Calculated properties

At the r2SCAN+D3(BJ)-ATM level, AuAgCl6 (space group R-3) shows a V/N of 23.6 A^3/atom.
At the PET-OMAD-S (machine-learned potential) level, Sc3Al2N5 (space group I4/mmm) (remark: without LO-TO splitting) shows a highest-frequency Γ mode without LO–TO splitting of 778 cm⁻¹.
At the HSE06 level, CoPS (space group Pmn21) shows a calculated VBM–CBM gap of 1.16 eV. In experiments on CoPS (pyrite-type derivative, tetragonal), the band gap is 0.4 eV (298 K).
At the GW (G0W0 from HSE06) level, BTe (space group P-3m1) shows a calculated smallest direct gap of 3.737 eV.
At the HSE06 level, LaIr3Ge2 (space group P6/mmm) (remark: doubtful: it includes the strain energy of another functional's geometry) shows a formation energy per atom of -0.84 eV per atom.
According to HISS, V3Zn6Al2Ga (space group C2/m) (pressurized to 2 GPa) has a V/N of 13.5 A^3/atom.
At the TPSS level, Zn3PbTe4 (space group P-43m) (remark: doubtful: the gap is so narrow that the bands may be crossed or inverted) shows a calculated VBM–CBM gap of 0.02 eV.
According to HSE06+BSE, BaCaF2Br2 (space group P4mm) (keeping the BaSrF2Br2 lattice) has a n(589 nm) with excitonic effects of 1.952.
At the r²SCAN level, Sr2SbBr (space group I41/amd) shows a hole effective mass (harmonic mean over directions) of 0.472 m_e.
At the HSE06+D3(BJ) level, PtBr3I (space group C2/m) shows a calculated VBM–CBM gap of 0.97 eV.
At the PBEsol level, Mg2Ti2Zr (space group I4/mmm) shows a formation energy per atom of 0.09 eV per atom.
At the LDA level, ZnRuAs (space group P4/nmm) shows a formation energy per atom of -0.20 eV per atom.